anatase-type TiO2 with a clean exposed (101) plane, ordered monolayer of the thiol C11H25NS (R-SH → RS* + H*, R = 11-aminoundecyl, H* on a surface anion), packing density 2.58 molecules/nm², 1 per supercell by rev-vdW-DF2 (remark: not checked against measurements; protons moved, so the layer isn't quite the equation's product) → grafting energy per molecule from the vapour onto the ungrafted surface (favourable when negative) -1.73 eV, area-normalized reaction energy with respect to the uncoated substrate and the vapor (negative values favorable) -4.5 eV/nm²
pristine RuAl(110), ordered monolayer of the phosphonic acid C6H7O3P (R-PO(OH)2 → RPO3H* + ½ H2, R = phenyl), packing density 3.19 molecules/nm², 2 per supercell by r2SCAN+rVV10 on rev-vdW-DF2 geometries (remark: not checked against measurements; r2SCAN+rVV10's magnetism here may be an artefact; a ring has leant over, and binds through its carbons) → grafting energy per molecule from the vapour onto the ungrafted surface (favourable when negative) -2.66 eV
bare rutile GeO2(110), ordered monolayer of the sulfonic acid C10H5F17O3S (R-SO3H → RSO3* + H*, R = 1H,1H,2H,2H-perfluorodecyl, H* on a surface anion), 3.74 molecules per nm², 2 per cell by BEEF-vdW on rev-vdW-DF2 geometries (remark: not checked against measurements; sensitive to the slab's thickness) → grafting energy per molecule from the vapour onto the ungrafted surface (favourable when negative) -2.27 eV
bare Ta(110), ordered monolayer of the carboxylic acid C12H24O2 (R-COOH → RCOO* + ½ H2, R = undecyl), 5.21 molecules per nm², 2 per cell by optB88-vdW on rev-vdW-DF2 geometries (remark: not checked against measurements; a carboxylate has bent over, and binds through its carbon too) → grafting energy per molecule from the vapour onto the ungrafted surface (favourable when negative) -4.38 eV